DFT results

molybdenum tetrafluoride [P4_2/mnm] | r2SCAN+U+rVV10 | mean Mo spin magnetic moment including the spin polarization it induces 2 Bohr magnetons
IrPt [P4/nmm] | DFT (r2SCAN) | mean Bader charge on iridium atoms 0.10 e | mean Bader charge on platinum atoms -0.10 e
Hf-Tc-In compound Hf3Tc2In [P4/mmm] | DFT (r2SCAN) | unscreened Drude ħω_p 3.83 eV | lowest principal unscreened plasma frequency 2.62 eV | lowest volume plasmon energy E_p 14.45 eV | solar absorptivity of the opaque material 48 % | luminous transmittance T_lum for a 10 nm thin film 16 % | width of the hyperbolic frequency range 0.11 eV
La-Co-Ni compound LaCoNi [Imma] | DFT (r2SCAN) | elastic stiffness constant C11 143 GPa | elastic stiffness constant C12 53.6 GPa | elastic stiffness constant C13 76.3 GPa | elastic stiffness constant C22 120 GPa | elastic stiffness constant C23 50.8 GPa | elastic stiffness constant C33 144 GPa
Zr-Pd compound Zr3Pd2 [P4/mbm] | DFT (r2SCAN) | formation energy from the elements -0.51 eV per atom
strontium platinum aluminum germanide (Sr2Pt3Al4Ge) [P-4m2] | DFT (r2SCAN) | mean Bader charge on strontium atoms 1.40 e | mean Bader charge on platinum atoms -2.79 e | mean Bader charge on aluminum atoms 1.72 e | mean Bader charge on germanium atoms -1.29 e
yttrium chromium titanium oxide (YCrTiO5) [Pbam] | r2SCAN+U | elastic stiffness constant C11 204 GPa | elastic stiffness constant C12 122 GPa | elastic stiffness constant C13 138 GPa | elastic stiffness constant C22 350 GPa | elastic stiffness constant C23 115 GPa | elastic stiffness constant C33 318 GPa
sodium chromium protactinium telluride (Na3Cr2PaTe6) [C2/m] | r2SCAN+rVV10 | formation energy from the elements -0.86 eV per atom
silver rhodium fluoride (AgRhF4) [C2/c] | hybrid DFT (HSE06) | calculated lowest direct bandgap 3.38 eV | calculated E_gap with SO coupling 3.23 eV
Sc-Pd-Pt compound Sc2Pd9Pt [P4/mmm] | DFT (r2SCAN) | interband contribution to ε_2 at 3 eV 19 | interband contribution to ε_2 at 5 eV 6.7
magnesium zinc iron oxide (Mg14ZnFeO16) [Pmmm] | hybrid DFT (HSE06) | max. abs. magnetic moment per Fe atom (within atomic spheres) 3.44 Bohr magnetons
Nb6CP2 [C2/m] | DFT (r2SCAN) | shear modulus μ 110 GPa | Young's modulus 283 GPa | transverse contraction ratio 0.28 | ρ_calc 7.67 g/cm³ | bulk modulus B 215 GPa | universal anisotropy index A^U 0.62
Y2MgRh4As3 [P-4m2] | DFT (r2SCAN) | resistivity × MFP, worst axis 24.9 ×10⁻¹⁶ Ω m²
YPtGe [Imm2] | DFT (r2SCAN) | mean Bader charge on yttrium atoms 1.78 e | mean Bader charge on platinum atoms -1.50 e | mean Bader charge on germanium atoms -0.28 e
Mg-Ni-Ir-Sn compound MgNiIrSn [F-43m] | DFT (r2SCAN) | mean Bader charge on magnesium atoms 1.62 e | mean Bader charge on nickel atoms -0.36 e | mean Bader charge on iridium atoms -1.78 e | mean Bader charge on tin atoms 0.52 e
CdGaPS [R3m] | r2SCAN + spin-orbit coupling | r2SCAN+SOC band gap 1.66 eV